Simulation summary

Crystal	Space group	System	Method	Result	lab value
Li5CdAg6Sn4	No. 42	-3% uniaxial strain along [001]	PBE	a-axis lattice constant 9.564 angstrom; lattice parameter b 12.31 angstrom; unit-cell parameter c 10.17 angstrom; theoretical density 7.038 g/cm³; average distance from each atom to its closest neighbor 2.905 angstrom; shortest Ag–X distance (X in the first shell) 2.891 angstrom	-
cubic strontium titanate	No. 221	+1% biaxial strain in the (001) plane	PBE	theoretical density 4.909 g/cm³; average distance from each atom to its closest neighbor 2.138 angstrom; shortest O–X distance (X in the first shell) 1.959 angstrom; maximum first-shell O–neighbour separation r_max 1.990 angstrom; relative change in the (001) interplanar spacing -0.604 %	unstrained SrTiO3 (isometric, Pm-3m): density = 5.13 g/cm³ (single crystal)